KCaFe4As4 (P4/mmm): calculated and measured properties

Band gap: calculated: GGA-PBE 0.00 eV; r2SCAN meta-GGA 0.00 eV; r2SCAN+rVV10 0.00 eV | expt.: 0 eV (1144 type, a metal, no gap)